Calculated properties

Compound; Symmetry; Theory; Cell volume per atom [Å3/atom]
(NO)(SO3F); R3m, rhombohedral; rev-vdW-DF2; 15.1
Mo2SeS3; P3m1, trigonal; HSE06+D3; 17.1
Ag2GeO3; P42/n; r2SCAN+rVV10; 14.3
Pd3Se4; Fd-3m; optB86b-vdW; 21.0
NaBa3Nd3Si6O20; Ama2; r2SCAN; 15.3
InSbS; Pnma, orthorhombic; r2SCAN+rVV10; 27.6
BaNb2Si4O14; Cmm2, orthorhombic; r2SCAN; 14.9
CaIn2O4; Fd-3m, cubic; r2SCAN; 14.3